Computed values

formula & symmetry & theory & remark & result \\
\hline
NiSbO4 & I41md & MACE-MPA-0 (machine-learned potential) & - & polycrystalline shear modulus in the Voigt-Reuss-Hill approximation 73.65 GPa; aggregate Young's modulus Y (VRH) 189.4 GPa; C11 266.3 GPa; C12 18.00 GPa; C13 122.2 GPa; C33 334.0 GPa \\
TiAg & R3̄m & PET-OMat-S (machine-learned potential) & - & polycrystalline shear modulus in the Voigt-Reuss-Hill approximation 29.78 GPa; aggregate Young's modulus Y (VRH) 81.51 GPa; total energy with respect to the P4/mmm structure 48.99 meV per atom; ν (Hill average) 0.369; polycrystalline longitudinal sound velocity 4.373 km/s; aggregate shear-wave velocity VS 1.995 km/s \\
CsErO₂ & R3̄m & MACE-MPA-0 (machine-learned potential) & - & polycrystalline shear modulus in the Voigt-Reuss-Hill approximation 46.27 GPa; aggregate Young's modulus Y (VRH) 116.4 GPa; C11 182.0 GPa; C12 53.81 GPa; C13 31.03 GPa; C33 137.5 GPa \\
Hf₄MoSi₃ & I4/mcm & SevenNet-l3i5 (machine-learned potential) & - & polycrystalline shear modulus in the Voigt-Reuss-Hill approximation 54.33 GPa; aggregate Young's modulus Y (VRH) 145.3 GPa; C11 232.4 GPa; C12 111.4 GPa; C13 103.0 GPa; C33 237.4 GPa \\
SrLi₂Cu & Cmcm & PET-OMat-S (machine-learned potential) & - & polycrystalline shear modulus in the Voigt-Reuss-Hill approximation 13.03 GPa; aggregate Young's modulus Y (VRH) 32.73 GPa; ν (Hill average) 0.256; polycrystalline longitudinal sound velocity 3.727 km/s; aggregate shear-wave velocity VS 2.134 km/s; elastic Debye temperature θD 244.9 K \\
Ca₄AgGeN₂ & Amm2 & MACE-MPA-0 (machine-learned potential) & - & polycrystalline shear modulus in the Voigt-Reuss-Hill approximation 30.60 GPa; aggregate Young's modulus Y (VRH) 76.77 GPa; ν (Hill average) 0.254; polycrystalline longitudinal sound velocity 4.964 km/s; aggregate shear-wave velocity VS 2.849 km/s; elastic Debye temperature θD 345.4 K \\
PtPd3Ga4 & R3 & SevenNet-l3i5 (machine-learned potential) & - & polycrystalline shear modulus in the Voigt-Reuss-Hill approximation 24.43 GPa; aggregate Young's modulus Y (VRH) 68.88 GPa; C11 156.9 GPa; C12 111.6 GPa; C13 107.1 GPa; C33 180.8 GPa \\
BaLaFeSnO₆ & Pc & HSE & not the ground state & polycrystalline shear modulus in the Voigt-Reuss-Hill approximation 79.02 GPa; aggregate Young's modulus Y (VRH) 204.1 GPa; maximum atom-resolved spin moment 4.171 Bohr magnetons; ν (Hill average) 0.291; polycrystalline longitudinal sound velocity 6.233 km/s; aggregate shear-wave velocity VS 3.381 km/s \\